Simulation summary

Within r2SCAN meta-GGA, the (100) surface of Zr3TiN4 (space group I4/mmm) (6.7 Å film) is found to have a mean NN distance of 2.180 Å, a height difference between the highest and lowest nuclei in the film of 4.661 Å and a minimum atomic pair distance r_min of 2.026 Å.
tetragonal CuAuNi2N (space group P4/mmm, #123) was studied in DFT (PBEsol), where its D(E) averaged from about 0.4 eV below to about 0.4 eV above E_F equals 0.583 states/eV per atom.
Within r2SCAN+rVV10, the (11-20) surface of rhombohedral InCuAgPd2 (space group R3m, #160) (8.7 Å film) (remark: doubtful: it includes the strain energy of another functional's geometry) is found to have a surface energy of 0.9 J m⁻².
trigonal Hf2S3Se (space group P3m1, #156) was studied in HSE06+D3(BJ), where its calculated largest E_g near the Fermi energy equals 1.358 eV and its calculated gap between the highest occupied and lowest unoccupied levels equals 1.358 eV.
The point defect As_P (8-fold site) in orthorhombic Rh4Y2MgP3 (space group C222, #21) (1 in 9) was studied in r2SCAN+SOC, where its D(E) averaged from about 0.4 eV below to about 0.4 eV above E_F equals 0.410 states/eV per atom.
Within r2SCAN meta-GGA, rhombohedral Rh2BaSb (space group R-3m, #166) is found to have a ΔH_f of -0.6 eV atom⁻¹.
Within HSE06 hybrid DFT, the point defect Au_Ni (site 2 of 3) in tetragonal Ni4Y2Ge3Si (space group P-4m2, #115) (1 in 16) is found to have a D(E) averaged from about 0.4 eV below to about 0.4 eV above E_F of 0.364 states/eV per atom.
triclinic Cd5SSeTe3 (space group P1, #1) was studied in optPBE-vdW, where its calculated largest E_g near the Fermi energy equals 0.298 eV and its calculated gap between the highest occupied and lowest unoccupied levels equals 0.298 eV.